Calculated properties

| compound | functional | remark | result |
|---|---|---|---|
| Si(CH₃)(OH)* → SiCH₃* + OH* on Ru(0001) | harmonic transition-state theory on optB88-vdW//rev-vdW-DF2 | the same calculation in rev-vdW-DF2 missed its lab check on barriers | log10 k_fwd (s⁻¹) at 200 °C 5.5; log10 k_fwd (s⁻¹) at 300 °C 6.8; log10 k_fwd (s⁻¹) at 400 °C 7.7; log10(k_rev/s⁻¹) at 300 °C, per site at unit coverages 8.1 |
| CH₂CCH₂* → CH₂C* + CH₂* on Cu(111) | harmonic transition-state theory on RPBE//rev-vdW-DF2 | the reactant is unbound in this method, so this means little | log10 k_fwd (s⁻¹) at 200 °C -0.2; log10 k_fwd (s⁻¹) at 300 °C 2.1; log10 k_fwd (s⁻¹) at 400 °C 3.8 |